Calculated properties

1. InSe, isolated sheet, ε_yy = +2.4%, other strain components zero, y in-plane and ⊥ shortest lattice vector: PBEsol calculated direct gap E_g,dir 1.317 eV